Calculated properties

Q: What does r2SCAN give for In6 Ir1 Sr2 (space group #164)?
A: The formation enthalpy is -0.43 eV per atom.

Task: estimate the r2SCAN+U+rVV10 result for Cl3 Rb1 V1 (space group #194).
Answer: shear modulus 6.4 GPa, modulus of elasticity 17.6 GPa, Poisson's coefficient ν 0.37, crystallographic density Dx 3.20 g cm⁻³, inverse volume compressibility 23.1 GPa and universal elastic anisotropy index 17

Task: estimate the r2SCAN result for LaY3S4 (space group Cmmm).
Answer: La 5d electron count per atom (filled states) 2.3, La 4f electron count per atom (filled states) 0.2, normalized first moment of the occupied La 4f projected density of states about EF -2.49 eV, Y 4d electron count per atom (filled states) 2.1, S 3p electron count per atom (filled states) 4.6 and normalized first moment of the occupied S 3p projected density of states about EF -5.32 eV

Task: estimate the r2SCAN result for Cu2 Rh1 (space group #164) (remark: metallic, and in good metals electrons carry most of the heat).
Answer: electronic contribution to the thermal conductivity at 300 K (Wiedemann–Franz law) 75 W m-1 K-1, B/G ratio 2.45, longitudinal sound velocity 5.45 km s⁻¹, transverse sound velocity 2.80 km s⁻¹, Debye velocity 3.14 km s⁻¹, Debye temperature TD 404 K and minimum lattice thermal conductivity κ_min 1.1 W m-1 K-1